First-principles data

When rhombohedral Pb2CdSnTe4 (space group R-3m) is calculated with DFT-PBEsol, the G_Hill is 20.27 GPa, the polycrystalline Young's modulus (Hill) is 53.35 GPa, the elastic stiffness c11 is 74.85 GPa, the elastic stiffness c12 is 32.72 GPa, the elastic stiffness c13 is 38.20 GPa and the elastic stiffness c33 is 66.68 GPa.
We ran PET-OMat-S (machine-learned potential) on Ag7Pb (space group Fm-3m) and found that its G_Hill is 12.02 GPa, its polycrystalline Young's modulus (Hill) is 34.15 GPa, its elastic stiffness c11 is 77.98 GPa, its elastic stiffness c12 is 69.19 GPa, its elastic stiffness c44 is 22.90 GPa and its Poisson's ratio from the Hill-averaged bulk and shear moduli is 0.421.
We ran DFT-PBEsol on KHSe (space group P21/m) (on the lattice of RbHSe) and found that its G_Hill is 3.32 GPa, its polycrystalline Young's modulus (Hill) is 8.62 GPa, its Poisson's ratio from the Hill-averaged bulk and shear moduli is 0.297, its isotropic aggregate VP is 2.214 km/s and its vt (polycrystal) is 1.190 km/s.
We ran MACE-MPA-0 (machine-learned potential) on trigonal ZrTaCSn (space group P3m1) (ordered P3m1 structure with 33% unlike-atom pairs) and found that its G_Hill is 84.11 GPa, its polycrystalline Young's modulus (Hill) is 215.1 GPa, its ω_max(Γ) of the simulation cell is 466.3 1/cm, its energy difference ΔE with respect to the P-3m1 ordered configuration is -9.882 meV atom⁻¹, its Poisson's ratio from the Hill-averaged bulk and shear moduli is 0.279 and its isotropic aggregate VP is 5.261 km/s.
We ran EAM (force field) on tetragonal Fe3Ni5 (space group P4/mmm) and found that its G_Hill is 62.40 GPa, its polycrystalline Young's modulus (Hill) is 164.3 GPa, its elastic stiffness c11 is 269.6 GPa, its elastic stiffness c12 is 47.17 GPa, its elastic stiffness c13 is 133.3 GPa and its elastic stiffness c33 is 179.2 GPa.
When tetragonal Cs2SnCl2At2 (space group I4/mmm) is calculated with PET-MAD-S 1.6 (machine-learned potential), the G_Hill is 8.41 GPa, the polycrystalline Young's modulus (Hill) is 21.06 GPa, the elastic stiffness c11 is 29.74 GPa, the elastic stiffness c12 is 11.12 GPa, the elastic stiffness c13 is 4.18 GPa and the elastic stiffness c33 is 29.94 GPa.
We ran r2SCAN+D3(BJ) on C4H20B4Br2N2O6 (space group P-1) (at 3 GPa) and found that its G_Hill is 10.73 GPa, its polycrystalline Young's modulus (Hill) is 28.95 GPa and its Poisson's ratio from the Hill-averaged bulk and shear moduli is 0.349.
We ran DFT-PBEsol on tetragonal CsCuF3 (space group P4/mbm) (remark: doubtful) and found that its G_Hill is 18.75 GPa, its polycrystalline Young's modulus (Hill) is 47.20 GPa, its elastic stiffness c11 is 44.48 GPa, its elastic stiffness c12 is 9.70 GPa, its elastic stiffness c13 is 25.83 GPa and its elastic stiffness c33 is 130.6 GPa.
We ran SevenNet-l3i5 (machine-learned potential) on Fe2CuCo2NiGa2 (space group P-4m2) and found that its G_Hill is 50.28 GPa, its polycrystalline Young's modulus (Hill) is 137.5 GPa, its elastic stiffness c11 is 221.2 GPa, its elastic stiffness c12 is 125.2 GPa, its elastic stiffness c13 is 166.9 GPa and its elastic stiffness c33 is 198.8 GPa.
When NbRu2Li (space group Fm-3m) is calculated with PET-OMat-S (machine-learned potential), the G_Hill is 56.45 GPa, the polycrystalline Young's modulus (Hill) is 153.4 GPa, the elastic stiffness c11 is 247.2 GPa, the elastic stiffness c12 is 148.5 GPa, the elastic stiffness c44 is 61.76 GPa and the Poisson's ratio from the Hill-averaged bulk and shear moduli is 0.359.
When orthorhombic TaNb2VN4 (space group Pmm2) is calculated with DFT-PBEsol, the G_Hill is 237.5 GPa, the polycrystalline Young's modulus (Hill) is 578.6 GPa, the Poisson's ratio from the Hill-averaged bulk and shear moduli is 0.218, the isotropic aggregate VP is 8.237 km/s, the vt (polycrystal) is 4.947 km/s and the Debye temperature ΘD from the average sound velocity is 752.9 K.
When perovskite SrNbNO2 is calculated with DFT-PBEsol, the G_Hill is 117.6 GPa, the polycrystalline Young's modulus (Hill) is 290.7 GPa, the relative energy vs. the Ima2 polymorph is 45.05 meV atom⁻¹, the Poisson's ratio from the Hill-averaged bulk and shear moduli is 0.236 and the isotropic aggregate VP is 7.601 km/s.
When rhombohedral Ge4SO7 (space group R3) is calculated with MACE-MPA-0 (machine-learned potential), the G_Hill is 64.97 GPa, the polycrystalline Young's modulus (Hill) is 174.3 GPa, the elastic stiffness c11 is 234.8 GPa, the elastic stiffness c12 is 143.1 GPa, the elastic stiffness c13 is 143.0 GPa and the elastic stiffness c33 is 343.1 GPa.
We ran PET-OMAD-S (machine-learned potential) on In4AlNSb4 (space group R3m) and found that its G_Hill is 11.56 GPa, its polycrystalline Young's modulus (Hill) is 32.08 GPa, its elastic stiffness c11 is 57.21 GPa, its elastic stiffness c12 is 44.94 GPa, its elastic stiffness c13 is 32.82 GPa and its elastic stiffness c33 is 95.92 GPa.
When tetragonal UNi2Si2 (space group P4/nmm) is calculated with PET-OMat-S (machine-learned potential), the G_Hill is 62.64 GPa, the polycrystalline Young's modulus (Hill) is 164.5 GPa, the elastic stiffness c11 is 224.7 GPa, the elastic stiffness c12 is 89.00 GPa, the elastic stiffness c13 is 123.4 GPa and the elastic stiffness c33 is 200.2 GPa.
When Ta2Mo5 (space group C2/m) is calculated with MACE-MPA-0 (machine-learned potential), the G_Hill is 111.5 GPa, the polycrystalline Young's modulus (Hill) is 299.1 GPa, the Poisson's ratio from the Hill-averaged bulk and shear moduli is 0.341, the isotropic aggregate VP is 6.143 km/s, the vt (polycrystal) is 3.018 km/s and the Debye temperature ΘD from the average sound velocity is 397.9 K.
We ran SevenNet-l3i5 (machine-learned potential) on V2Os (space group P-3m1) and found that its G_Hill is 50.07 GPa, its polycrystalline Young's modulus (Hill) is 140.0 GPa, its elastic stiffness c11 is 388.7 GPa, its elastic stiffness c12 is 232.0 GPa, its elastic stiffness c13 is 144.8 GPa and its elastic stiffness c33 is 288.9 GPa.
We ran PET-OMat-S (machine-learned potential) on orthorhombic TaVAu4Ni2 (space group C222) and found that its G_Hill is 33.53 GPa, its polycrystalline Young's modulus (Hill) is 94.40 GPa, its Poisson's ratio from the Hill-averaged bulk and shear moduli is 0.407, its isotropic aggregate VP is 3.756 km/s, its vt (polycrystal) is 1.484 km/s and its Debye temperature ΘD from the average sound velocity is 200.8 K.
When orthorhombic Cu5Ir (space group Cmmm) is calculated with PET-OMat-S (machine-learned potential), the G_Hill is 49.54 GPa, the polycrystalline Young's modulus (Hill) is 135.5 GPa, the Poisson's ratio from the Hill-averaged bulk and shear moduli is 0.368, the isotropic aggregate VP is 4.555 km/s, the vt (polycrystal) is 2.083 km/s and the Debye temperature ΘD from the average sound velocity is 302.3 K.
When monoclinic lithium orthoniobate (space group P2/c) is calculated with DFT-PBEsol, the G_Hill is 58.87 GPa, the polycrystalline Young's modulus (Hill) is 147.3 GPa, the Poisson's ratio from the Hill-averaged bulk and shear moduli is 0.251, the isotropic aggregate VP is 6.650 km/s and the vt (polycrystal) is 3.833 km/s.
We ran MACE-MPA-0 (machine-learned potential) on trigonal Cs2NaTa3O9 (space group P-3m1) and found that its G_Hill is 108.7 GPa, its polycrystalline Young's modulus (Hill) is 269.8 GPa, its elastic stiffness c11 is 319.8 GPa, its elastic stiffness c12 is 99.48 GPa, its elastic stiffness c13 is 105.8 GPa and its elastic stiffness c33 is 303.4 GPa.
When tetragonal Fe4CoAl5 (space group P4/mmm) is calculated with SevenNet-l3i5 (machine-learned potential), the G_Hill is 101.3 GPa, the polycrystalline Young's modulus (Hill) is 258.9 GPa, the elastic stiffness c11 is 284.9 GPa, the elastic stiffness c12 is 151.3 GPa, the elastic stiffness c13 is 148.2 GPa and the elastic stiffness c33 is 285.1 GPa.
When cubic lanthanum nitride (space group Fm-3m) (lattice fixed to that of ThN) is calculated with CHGNet 0.3.0 (machine-learned potential), the G_Hill is 40.14 GPa, the polycrystalline Young's modulus (Hill) is 110.8 GPa, the elastic stiffness c11 is 205.7 GPa, the elastic stiffness c12 is 127.8 GPa, the elastic stiffness c44 is 40.96 GPa and the Poisson's ratio from the Hill-averaged bulk and shear moduli is 0.380.
We ran PET-MAD-S 1.6 (machine-learned potential) on Pb2Sn3HgTe6 (space group C2/m) and found that its G_Hill is 17.46 GPa, its polycrystalline Young's modulus (Hill) is 45.50 GPa, its Poisson's ratio from the Hill-averaged bulk and shear moduli is 0.303, its isotropic aggregate VP is 2.904 km/s, its vt (polycrystal) is 1.544 km/s and its Debye temperature ΘD from the average sound velocity is 160.5 K.